With DFT-r2SCAN, we obtain for CaBiO2Cl (P2_1/m, monoclinic) a shear modulus G of 20.9 GPa, a tensile modulus of 55.0 GPa, a ν of 0.32, a theoretical density of 5.31 g cm⁻³, a bulk modulus (K) of 45.9 GPa and a universal anisotropy of 3.5.

Calculations on YRh6As4 (P-6m2) with DFT-r2SCAN yield a shear modulus G of 59.9 GPa, a tensile modulus of 163 GPa, a ν of 0.36, a theoretical density of 9.77 g cm⁻³, a bulk modulus (K) of 194 GPa and a universal anisotropy of 0.36.

With DFT-r2SCAN, we obtain for Sc3CrB7 (Cmcm, orthorhombic) a shear modulus G of 192 GPa, a tensile modulus of 432 GPa, a ν of 0.13, a theoretical density of 3.97 g cm⁻³, a bulk modulus (K) of 192 GPa and a universal anisotropy of 0.08.

With DFT-r2SCAN, we obtain for Zr4Mo3 (P6/mmm, hexagonal) a shear modulus G of 41.4 GPa, a tensile modulus of 114 GPa, a ν of 0.37, a theoretical density of 7.90 g cm⁻³, a bulk modulus (K) of 146 GPa and a universal anisotropy of 0.37.

Calculations on Co2VAl (Fm-3m, cubic) with DFT-r2SCAN yield a shear modulus G of 122 GPa, a tensile modulus of 306 GPa, a ν of 0.25, a theoretical density of 6.95 g cm⁻³, a bulk modulus (K) of 206 GPa and a universal anisotropy of 0.40.

Calculations on NaLiPbF6 (P-31c, trigonal) with DFT-r2SCAN yield a shear modulus G of 18.3 GPa, a tensile modulus of 46.6 GPa, a ν of 0.28, a theoretical density of 4.83 g cm⁻³, a bulk modulus (K) of 32.8 GPa and a universal anisotropy of 0.57.

Calculations on Sr2RuRhSi2 (P-4m2, tetragonal) with DFT-r2SCAN yield a shear modulus G of 32.2 GPa, a tensile modulus of 75.3 GPa, a ν of 0.17, a theoretical density of 4.85 g cm⁻³, a bulk modulus (K) of 23.8 GPa and a universal anisotropy of 4.1.

Calculations on TiCo4Zn3 (I4/mmm, tetragonal) with DFT-r2SCAN yield a shear modulus G of 83.5 GPa, a tensile modulus of 209 GPa, a ν of 0.25, a theoretical density of 8.23 g cm⁻³, a bulk modulus (K) of 140 GPa and a universal anisotropy of 1.1.

With r²SCAN+rVV10, we obtain for KPt2Se3 (R-3m, rhombohedral) a shear modulus G of 17.4 GPa, a tensile modulus of 44.9 GPa, a ν of 0.29, a theoretical density of 7.41 g cm⁻³, a bulk modulus (K) of 30.7 GPa and a universal anisotropy of 1.6.

With DFT-r2SCAN, we obtain for Mn3Ir4Al (Pmmm, orthorhombic) a shear modulus G of 121 GPa, a tensile modulus of 309 GPa, a ν of 0.28, a theoretical density of 14.4 g cm⁻³, a bulk modulus (K) of 235 GPa and a universal anisotropy of 0.38.

Calculations on Mg6RhPd5 (Cmmm, orthorhombic) with DFT-r2SCAN yield a shear modulus G of 34.1 GPa, a tensile modulus of 92.7 GPa, a ν of 0.36, a theoretical density of 7.00 g cm⁻³, a bulk modulus (K) of 108 GPa and a universal anisotropy of 4.5.

With r²SCAN+rVV10, we obtain for Zn2SnSe4 (I-4) a shear modulus G of 24.1 GPa, a tensile modulus of 60.9 GPa, a ν of 0.26, a theoretical density of 5.35 g cm⁻³, a bulk modulus (K) of 43.2 GPa and a universal anisotropy of 1.1.

Calculations on Ni2Mn3Ti(PO4)6 (P1, triclinic) with r²SCAN+U yield a shear modulus G of 53.2 GPa, a tensile modulus of 142 GPa, a ν of 0.33, a theoretical density of 3.53 g cm⁻³, a bulk modulus (K) of 140 GPa and a universal anisotropy of 0.72.

With DFT-r2SCAN, we obtain for SrRh3Ga2 (P6/mmm, hexagonal) a shear modulus G of 65.8 GPa, a tensile modulus of 170 GPa, a ν of 0.29, a theoretical density of 8.40 g cm⁻³, a bulk modulus (K) of 132 GPa and a universal anisotropy of 0.18.

Calculations on Y8IrIn3 (P6_3mc, hexagonal) with DFT-r2SCAN yield a shear modulus G of 31.9 GPa, a tensile modulus of 80.6 GPa, a ν of 0.26, a theoretical density of 6.19 g cm⁻³, a bulk modulus (K) of 55.2 GPa and a universal anisotropy of 0.34.

Calculations on NiIr4Ga5 (P4/mmm) with DFT-r2SCAN yield a shear modulus G of 51.2 GPa, a tensile modulus of 143 GPa, a ν of 0.40, a theoretical density of 14.5 g cm⁻³, a bulk modulus (K) of 228 GPa and a universal anisotropy of 4.6.